crystal & symmetry & method & G-modulus [GPa] & E-modulus [GPa] \\
\hline
LaFe2AsN & Cmcm & r²SCAN & 68 & 173 \\
BaYAc2SbTe3 & P4/mmm & r2SCAN+rVV10 & 27 & 68 \\
LaMnBi2 & P4/nmm & r²SCAN & 33 & 83 \\
Mg2SI2 & P-3m1 & r2SCAN+rVV10 & 16 & 41 \\
Ac8Mg7Ir4 & P-3 & r2SCAN+rVV10 & 11 & 31 \\
MgBe2Te2Se & P3m1 & r2SCAN+rVV10 & 29 & 73 \\
high-pressure δ-vanadium pentoxide & - & r2SCAN+U & 65 & 169 \\
HfRuTe & F-43m & r²SCAN & 67 & 175 \\